First-principles data

According to r2SCAN, W2Ti (Cmmm) has an average DOS within approximately ±0.2 eV of the Fermi level of 1.061 states/eV per atom, an isotropically averaged Drude plasma energy of 6.497 eV and a direction-averaged ρλ of 6.259 10⁻¹⁶ Ω m².

According to r2SCAN, tetragonal Ta2V2WFe (P4mm) (remark: doubtful) has an average DOS within approximately ±0.2 eV of the Fermi level of 0.678 states/eV per atom and a largest local magnetic moment (spin contribution) of 2.046 μB.

According to revTPSS, tetragonal Ag2AuIn (P4/mmm) has an average DOS within approximately ±0.2 eV of the Fermi level of 0.283 states/eV per atom and a ⟨vF⟩ of 12.17 10⁵ m/s.

According to r²SCAN+D3(BJ), hexagonal AlTe (P63/mmc) has an average DOS within approximately ±0.2 eV of the Fermi level of 0.256 states/eV per atom, a ⟨vF⟩ of 9.630 10⁵ m/s and a total-energy difference E − E_R3m of 243.8 meV per atom.

At the r²SCAN+rVV10 level, orthorhombic Ba2CuO3 (Immm) shows an average DOS within approximately ±0.2 eV of the Fermi level of 0.113 states/eV per atom.

According to r2SCAN, trigonal InGa2PSb2 (P3m1) (under 2 GPa) has an average DOS within approximately ±0.2 eV of the Fermi level of 0.071 states/eV per atom.

According to r²SCAN+SOC, Mo5CuAl2 (P-4m2) has an average DOS within approximately ±0.2 eV of the Fermi level of 0.575 states/eV per atom.

At the r²SCAN+SOC level, tetragonal TaV3P2 (I4mm) shows an average DOS within approximately ±0.2 eV of the Fermi level of 0.676 states/eV per atom.

According to HSE06, monoclinic Ag3BiSe4 (C2/m) has an average DOS within approximately ±0.2 eV of the Fermi level of 0.290 states/eV per atom.

According to r2SCAN, rhombohedral NbMo2CrO6 (R3) (using the VMo2CrO6 cell parameters) (remark: doubtful) has an average DOS within approximately ±0.2 eV of the Fermi level of 0.202 states/eV per atom and a near-EF spin polarization of -77.22 %.

At the SOGGA level, Zr3ON (R-3) shows an average DOS within approximately ±0.2 eV of the Fermi level of 0.486 states/eV per atom.

At the PBEsol+SOC level, hexagonal EuIr3B2 (P6/mmm) shows an average DOS within approximately ±0.2 eV of the Fermi level of 1.016 states/eV per atom, a largest local magnetic moment (spin contribution) of 6.415 μB and a max. abs. orbital moment on a single atom of 0.603 μB.

According to LDA, tetragonal MgAgBi (P4/nmm) has an average DOS within approximately ±0.2 eV of the Fermi level of 0.212 states/eV per atom.

At the r2SCAN level, orthorhombic CdY3N (Pmmm) shows an average DOS within approximately ±0.2 eV of the Fermi level of 0.625 states/eV per atom, an isotropically averaged Drude plasma energy of 2.897 eV and a direction-averaged ρλ of 23.93 10⁻¹⁶ Ω m².

According to OFR2, BaCaZn2Ga2 (P-3m1) has an average DOS within approximately ±0.2 eV of the Fermi level of 0.422 states/eV per atom.

According to PBEsol, trigonal Hf3NbGa2N2 (P3m1) has an average DOS within approximately ±0.2 eV of the Fermi level of 0.426 states/eV per atom, a Voigt–Reuss–Hill shear modulus of 101.5 GPa, a VRH-averaged elastic modulus E of 255.2 GPa, an elastic constant C11 of 295.9 GPa, an elastic constant C12 of 96.68 GPa and an elastic constant C13 of 129.6 GPa.

According to TM, BaCaAuGa (R3m) has an average DOS within approximately ±0.2 eV of the Fermi level of 0.682 states/eV per atom.

At the BLYP level, Sr2ZnIn3 (Cm) (on the lattice of Sr2MgIn3) shows an average DOS within approximately ±0.2 eV of the Fermi level of 0.395 states/eV per atom.

At the TM level, TaRu2Co (P4/mmm) shows an average DOS within approximately ±0.2 eV of the Fermi level of 1.075 states/eV per atom and a ⟨vF⟩ of 3.930 10⁵ m/s.

At the LDA (VWN) level, tetragonal Hf2PdNi3Al2 (P-4m2) shows an average DOS within approximately ±0.2 eV of the Fermi level of 0.679 states/eV per atom.

At the GAM level, tetragonal TiMg (P4/nmm) shows an average DOS within approximately ±0.2 eV of the Fermi level of 0.600 states/eV per atom.

At the OFR2 level, orthorhombic Y4AsBiSb2 (Cmmm) shows an average DOS within approximately ±0.2 eV of the Fermi level of 0.132 states/eV per atom.

At the rev-vdW-DF2 level, rhombohedral SnSTe (R-3m) shows an average DOS within approximately ±0.2 eV of the Fermi level of 0.327 states/eV per atom.

At the PBEsol level, orthorhombic Ca2PdNiZn (Imm2) shows an average DOS within approximately ±0.2 eV of the Fermi level of 0.465 states/eV per atom.